First-principles data

Calculations on the reaction CH3C(O)O* + O* → CH2C(O)O* + OH* on the Ru(0001) surface with optB88-vdW//rev-vdW-DF2 (remark: not checked against measurements) yield a ΔE_rxn (species adsorbed separately) of 0.86 eV.

With HSE06-D3(BJ)//r2SCAN+rVV10, we obtain for the reaction PH2(tBu) → C4H10P* + H* (by P-H scission, with the H going to the surface's O; PH2(tBu) = (tert-butyl)phosphine) on amorphous Al2O3 with 7.2×10¹⁴ OH/cm² (1.11 nm² cell) (remark: not checked against measurements; one patch of a glass that a learned potential made; the slab has a lower form) a ΔE_rxn (separated reactants → adsorbed products) of 0.09 eV.

With rev-vdW-DF2, we obtain for the reaction CHCHCHCHC* → CHCHCHCH* + C* on the Si-terminated tetragonal MoSi2(112) surface (remark: not checked against measurements; the surface itself rearranges) a ΔE_rxn (species adsorbed separately) of 1.33 eV.

With HSE06-D3(BJ)//r2SCAN+rVV10, we obtain for the reaction OH* + phenol → OPh* + H2O on methylated amorphous SiO2 with 2.8 Si-CH3/nm² and 1.4 OH/nm² (model of SiOCH) (1.45 nm² cell) (remark: not checked against measurements; one patch of a glass that a learned potential made; the slab may have a lower form) a ΔE_rxn (separated reactants → adsorbed products) of -0.66 eV, an E(separated products) − E(separated reactants) of -0.38 eV and a desorption energy of the gaseous by-product of 0.28 eV.